## Tl2NiF6 in #164
r²SCAN results
shear modulus (Hill average): 12.87 GPa
Young's modulus (Hill average): 34.20 GPa
elastic constant C11: 60.70 GPa
elastic constant C12: 31.56 GPa
elastic constant C13: 19.68 GPa